{"compound": "hexagonal GaN", "system": "silicon substitutional on gallium complexed with a cadmium substitutional on gallium (Si(Ga)–Cd(Ga)), charge +1, spin 1/2, about C1 symmetry, nucleus: Si with 4 N at 1.74 to 1.80 Å, part of the defect, 3.92 Å from the atom with the most spin", "method": "PBEsol on HSE06 geometries", "net spin within the atom's Voronoi cell [electrons]": 0.000}
{"compound": "monoclinic HfO2", "space_group": "P21/c", "system": "Ba on Hf's site next to Ti on Hf's site, charge -1, spin 1/2, about C1 symmetry, nucleus: O with 1 Ti at 1.85 Å, 1 O at 2.04 Å, 1 Hf at 2.12 Å and 1 Ba at 2.51 Å, 2.04 Å from the atom with the most spin", "method": "r2SCAN on HSE06 geometries", "remark": "this charge is never the stable one", "eQV_zz/h at the ¹⁷O nucleus [MHz]": -4.68, "net spin within the atom's Voronoi cell [electrons]": 0.356}
{"compound": "the reaction CH3CH(CH3)OH* → CH3C(CH3)OH* + H* on Rh(111) precovered with 3.0 PF3 per nm²", "system": "1.01 nm² cell", "method": "rev-vdW-DF2", "remark": "this method missed its lab check on clean surfaces' barriers", "activation energy from the adsorbed reactant [eV]": 0.80, "E_TS(covered) − E_TS(clean), both relative to the gas phase [eV]": -0.15}
{"compound": "theta-Al2O3", "space_group": "C2/m", "system": "silicon substitutional on aluminum complexed with a hafnium substitutional on aluminum (Si(Al)–Hf(Al)), charge -1, spin 1/2, on the Al site with 4 O at a mean 1.77 Å and the Al site with 6 O at a mean 1.93 Å, about Cs symmetry, nucleus: Hf with 6 O at 2.03 to 2.35 Å, part of the defect and with the most spin", "method": "PBEsol on HSE06 geometries", "remark": "hardly checked against measurements for such a metal; the orbital term is left out, and may be large; the isotropic part lacks core polarization", "A_iso(¹⁷⁷Hf) [MHz]": 54.1, "dipolar ¹⁷⁷Hf hyperfine coupling constant T (A∥ = a_iso + 2T) [MHz]": 11.9}
{"compound": "the aqueous oxidation of the Si-H bond of Si(GeH3)(SiH3)2-H (a cluster model of SiGe) by H2O2", "system": "3 further explicit waters, etchant at 1 mol/L, multistep oxidation", "method": "ωB97M-V/SMD//B3LYP-D4", "remark": "this method missed its lab check", "ΔE_el(separated reactants → reactant complex) [kJ/mol]": -22.2, "ΔE_elec of TS1 (Si–O formation, 2 H transfers) vs. separated reactants [kJ/mol]": 56.4, "electronic energy of the adduct intermediate relative to the separated reactants [kJ/mol]": 54.3, "ΔE_el of the second saddle point vs. separated reactants, H-O forms, Si-H breaks and O-O breaks [kJ/mol]": 103.5, "electronic energy of the post-reaction complex with respect to the separated reactants [kJ/mol]": -436.8}
{"compound": "H-occupied O vacancy in amorphous In-Al oxide with In:Al = 2:1", "system": "6 sampled sites that can trap electrons, Fermi level at the conduction band minimum", "method": "DD-PBE0", "remark": "a learned potential made the glass; not checked against measurements", "percentage of sites whose stable charge state is +1 [%]": 83, "percentage of sites whose stable charge state is -1 [%]": 17}
{"compound": "amorphous oxide of Ga and Zn in the atomic ratio 1:2", "system": "Zn atom (bonded to 5 O; 3.76 Å from the defect) at an O vacancy with one H 2.6 Å away (charge -1; as H on metal; the missing O was bonded to 4 Zn; the metals nearest to the vacant site are Zn at 1.5 Å, Zn at 1.6 Å, Zn at 1.8 Å, Zn at 2.1 Å and Zn at 3.5 Å)", "method": "DFT (r2SCAN)", "remark": "such values missed their lab check; a learned potential made the glass; metals trap two of the electrons, and in HSE06 such forms are almost never as stable as charge +1", "⁶⁷Zn quadrupole coupling C_Q (eQV_zz/h) [MHz]": 17.5, "asymmetry η_Q of the quadrupole coupling tensor": 0.11}
{"compound": "4H-SiC", "system": "hydrogen interstitial complexed with a vanadium substitutional on silicon, 4H polytype, charge +1, spin 1/2, on the quasi-cubic site of Si, about C1 symmetry, nucleus: C with 3 Si at 1.87 to 1.88 Å and 1 V at 1.92 Å, 1.92 Å from the atom with the most spin", "method": "r2SCAN on HSE06 geometries", "net spin within the atom's Voronoi cell [electrons]": -0.007}
{"compound": "diamond cubic Si", "space_group": "Fd-3m", "system": "S on Si's site, charge +1, spin 1/2, about Td symmetry, nucleus: Si with 4 Si at 2.35 to 2.37 Å, 3.77 Å from the atom with the most spin, mean of 12 alike", "method": "hybrid DFT (HSE06)", "net spin within the atom's Voronoi cell [electrons]": 0.009, "s-orbital spin population in the atom's PAW sphere [electrons]": 0.001, "p contribution to the site's PAW-sphere spin magnetisation [electrons]": 0.001, "N_d↑ − N_d↓ in the atom's PAW sphere [electrons]": 0.001}
{"compound": "C", "space_group": "Fd-3m", "system": "Be on C's site next to interstitial C, charge -1, spin 1/2, about C1 symmetry, nucleus: Be with 5 C at 1.59 to 1.82 Å, part of the defect, 1.59 Å from the atom with the most spin", "method": "hybrid DFT (HSE06)", "remark": "this charge is never the stable one", "⁹Be hyperfine eigenvalue with the smallest magnitude [MHz]": 1.05, "intermediate-magnitude principal ⁹Be hyperfine value [MHz]": 3.18, "⁹Be hyperfine eigenvalue with the largest magnitude [MHz]": 4.86}
{"compound": "hydroxylated α-cristobalite SiO2(101) (single silanols, 4.9 OH/nm²)", "system": "band of the O-H stretch of hydrogen-bonded OH bonded to Si (the lower in wavenumber of 2 such; one mode per cell) at the reacting site before the step Ta-O-H* + HfCl4 → Ta-O-HfCl3* + HCl (earlier: TaCl5 binds at O-H and loses Cl as HCl, then H2O replaces the grafted group's Cl with OH, releasing HCl (four times)), 1.6 nm² cell", "method": "DFT-PBEsol", "remark": "such values missed their lab check in r2SCAN+rVV10", "harmonic frequency [cm^-1]": 2750}
{"compound": "single cobalt adatom on Ru(0001) whose surface layer is a quarter Pd", "method": "RPBE", "remark": "not checked against measurements; the added element's arrangement is assumed", "E_a for hopping along the fast-diffusion direction [eV]": 0.718}